crystal, symmetry, system, method, remark, result
tetragonal LiVO2, #141, "neutral native oxygen interstitial (O_i), simulation box of 32 atoms", r²SCAN, doubtful: two programs disagree under PBEsol, electronic density of states near the Fermi level (within about 0.4 eV) 0.249 states/eV per atom
orthorhombic NbPtSi, #62, -, r2SCAN-L, -, electronic density of states near the Fermi level (within about 0.4 eV) 0.563 states/eV per atom
cubic VPt3, #221, "magnesium atom occupying a platinum lattice site (Mg_Pt), 4.17% Mg doping", HSE06, "doubtful: the k-mesh, or the interpolation on it, may be too coarse", total magnetization of the cell 12.86 μ_B
cubic LaPt4In, #216, -, r²SCAN, -, lattice constant a 7.698 Å; density 15.05 g/cc; average distance from each atom to its closest neighbor 2.867 Å; mean interatomic distance between lanthanum and its 16 nearest neighbouring atoms 3.228 Å
monoclinic Sr3Al11, #12, "germanium atom occupying an aluminum lattice site (Ge_Al) (12-fold site), substitution level 1/22", LDA, "doubtful: the cells may differ in a second way, such as a distortion that only some of them made, so their differences needn't come from the stated change", electronic density of states near the Fermi level (within about 0.4 eV) 0.329 states/eV per atom
tetragonal HfZr3TiN5, #107, -, PET-OMat-S (machine-learned potential), -, polycrystalline shear modulus in the Voigt-Reuss-Hill approximation 133.4 GPa; VRH Young's modulus 337.9 GPa; elastic modulus C11 415.9 GPa; elastic modulus C12 196.1 GPa; elastic modulus C13 118.4 GPa; elastic modulus C33 475.5 GPa
tetragonal ScZr2Al, #123, -, HSE06, -, bulk modulus B 90 GPa
monoclinic CsRbAg2S6, #5, -, HSE06, -, conduction-band effective mass 0.55 m_0